Simulation summary

When Al(Me-amd)(CH3)2 adsorbed on Al/Co-terminated CoAl(110) (Me-amd: N,N'-dimethylacetamidinate) is calculated with rev-vdW-DF2 (remark: a bond is so stretched that an adsorbate may be little more than its pieces), the shortest bond from adsorbate Al to surface Co is 2.42 Å, the shortest bond from adsorbate Al to surface Al is 2.86 Å, the shortest bond from adsorbate C to surface Co is 2.09 Å, the shortest bond from adsorbate H to surface Co is 1.67 Å, the shortest bond from adsorbate N to surface Co is 2.20 Å and the longest Al-C bond length within the adsorbate is 2.43 Å.

We ran rev-vdW-DF2 on Al(Me-amd)(CH3)2 adsorbed on Co(0001) (Me-amd: N,N'-dimethylacetamidinate) and found that its shortest bond from adsorbate Al to surface Co is 2.56 Å, its shortest bond from adsorbate N to surface Co is 1.99 Å, its Al-C bond length within the adsorbate is 2.00 Å, its Al-N bond length within the adsorbate is 2.05 Å, its longest C-N bond length within the adsorbate is 1.48 Å and its C-C bond length within the adsorbate is 1.50 Å.